Simulation summary

- unsaturated bond on a Si atom bonded to three other Si atoms, close to the interface of SiO2 on Si(001), 0.7 Å into the Si from interface 2, total charge +1, reaction: Si-H + H on an anion → bare Si + H2: DFT (r2SCAN) (remark: one path at one site in one model; the reactants have a lower arrangement; the same calculation in HSE06 missed its lab check) energy of the reaction's starting structure, taking an isolated uncharged dangling bond plus free H2 plus a hole at the silicon valence-band top as zero 0.40 eV